Fe5Si3 (space group Cmmm) by r2SCAN → ρλ product along the least favorable axis 174 ×10⁻¹⁶ Ω m²
La2ScIr3Ge4 (space group P-4m2) by r2SCAN → ρλ product along the least favorable axis 37.4 ×10⁻¹⁶ Ω m²
Nb2Ru (space group P-3m1) by r2SCAN → ρλ product along the least favorable axis 13.9 ×10⁻¹⁶ Ω m²
Pr2Pd2In (space group P4/mbm) by r2SCAN → ρλ product along the least favorable axis 19.8 ×10⁻¹⁶ Ω m²
LaScAu2 (space group P4/mmm) by r2SCAN → ρλ product along the least favorable axis 23.4 ×10⁻¹⁶ Ω m²
CaPd6Bi2 (space group P-3m1) by r2SCAN → ρλ product along the least favorable axis 18.5 ×10⁻¹⁶ Ω m²
Sr2Pt6BAs (space group I4mm) by r2SCAN → ρλ product along the least favorable axis 34.6 ×10⁻¹⁶ Ω m²
LaIn2S4 (space group Cmcm) by r2SCAN → ρλ product along the least favorable axis 324 ×10⁻¹⁶ Ω m²
Sc4Zr3TaN8 (space group R-3m) by r2SCAN → ρλ product along the least favorable axis 14.8 ×10⁻¹⁶ Ω m²
La8RuAu2 (space group C2/m) by r2SCAN → ρλ product along the least favorable axis 39.9 ×10⁻¹⁶ Ω m²
Sc2Zn5Sn (space group Cmcm) by r2SCAN → ρλ product along the least favorable axis 54.0 ×10⁻¹⁶ Ω m²
MoCr2Ni9 (space group P4/mmm) by r2SCAN → ρλ product along the least favorable axis 22.3 ×10⁻¹⁶ Ω m², degree of transport spin polarisation 49 %